Computed values

Formula & System & Functional & Remark & Energy of the transition state relative to the neutral passivated site alone and H2O in the gas [eV] \\
\hline
a Si dangling bond (backed by two Si and one O) near the interface of HfSiO4 on Si(001) & 0.6 Å into the Si from interface 2, the lower (001) face of Si against HfSiO4, total charge 0, reaction: Si-Cl + H2O → Si-OH + HCl & HISS & one path at one site in one model; more than one step, with one saddle converged; not checked against measurements & 0.79 \\
•Si≡(Ge,O,Si) dangling bond near the interface of the HfO$_2$/SiO$_2$/Si$_{0.5}$Ge$_{0.5}$(001) stack with the Si$_{0.5}$Ge$_{0.5}$ strained to Si & 0.4 Å into the Si0.5Ge0.5 from interface 4, the lower (001) face of Si0.5Ge0.5 against SiO2, total charge 0, reaction: Si-H + H2O → Si-OH + H2 & HISS & one path at one site in one model; not checked against measurements & 1.29 \\